DFT results

At the r2SCAN level, Al₂Ga₃V₄ (#12) shows an incompressibility of 113 GPa.

According to r2SCAN+U, Mn₂Pr₃Sb₃O₁₄ (#166) has an incompressibility of 167 GPa.

At the r2SCAN level, monoclinic ytterbium oxide hydroxide shows an incompressibility of 122 GPa.

According to r2SCAN, Pd₅CaSi (#123) has an incompressibility of 132 GPa.

According to r2SCAN, RhP₃O₉ (#9) has an incompressibility of 74 GPa.

According to r2SCAN, TaNiP2 (Pnma) has an incompressibility of 194 GPa.

According to r2SCAN, Zn₂AgPd (#123) has an incompressibility of 127 GPa.

According to r2SCAN, Gd2AlGe2 (C2/c) has an incompressibility of 82 GPa.

According to r2SCAN+rVV10, Sc₄Te₄Se (#12) has an incompressibility of 54 GPa.

At the r2SCAN level, GaHf₂Si (#11) shows an incompressibility of 145 GPa.

At the r2SCAN+rVV10 level, C14H12CuN2O8S2 (P-1) shows an incompressibility of 18 GPa.

According to r2SCAN+rVV10, MnTiSe4 (C2/m) has an incompressibility of 35 GPa.

According to r2SCAN, Ir₃CoLa₂P₄ (#115) has an incompressibility of 166 GPa.

According to r2SCAN+rVV10, C₁₃H₁₅N₃O₂S (#2) has an incompressibility of 15 GPa.

At the r2SCAN level, Ir₄RhTi₅ (#123) shows an incompressibility of 237 GPa.

At the r2SCAN level, Zr₂YN₃ (#139) shows an incompressibility of 226 GPa.

At the r2SCAN+U level, Fe₂Ba₃O₆ (#139) shows an incompressibility of 105 GPa.

According to r2SCAN, Zr5TiPd4 (P4/mmm) has an incompressibility of 130 GPa.

At the r2SCAN+U+rVV10 level, Au₂CoF₈ (#12) shows an incompressibility of 74 GPa.

At the r2SCAN level, TaSc₂Ba₃O₉ (#164) shows an incompressibility of 148 GPa.

According to r2SCAN, Cu₂Pd₅La₄ (#10) has an incompressibility of 83 GPa.

According to r2SCAN, perovskite PdRbF₃ has an incompressibility of 75 GPa.

According to r2SCAN, CuNbHf (#129) has an incompressibility of 145 GPa.

At the r2SCAN level, Hf₃C₂N (#71) shows an incompressibility of 259 GPa.

At the r2SCAN level, Al₁₂Rh₄Eu₃ (#194) shows an incompressibility of 113 GPa.

According to r2SCAN+rVV10, C₁₂H₂₈Cd₃N₃₀O₂ (#5) has an incompressibility of 33 GPa.

At the r2SCAN level, TaVC2 (R-3m) shows an incompressibility of 291 GPa.

At the r2SCAN+rVV10 level, Sr(H2PO2)2 (C2/c) shows an incompressibility of 23 GPa.

At the r2SCAN level, Ag5BiS4 (Pmmn) shows an incompressibility of 34 GPa.

According to r2SCAN+rVV10, GdKS₂ (#166) has an incompressibility of 48 GPa.

At the r2SCAN level, Ag₂La₄C (#12) shows an incompressibility of 45 GPa.

At the r2SCAN+rVV10 level, CsKNaBi (P-3m1) shows an incompressibility of 13 GPa.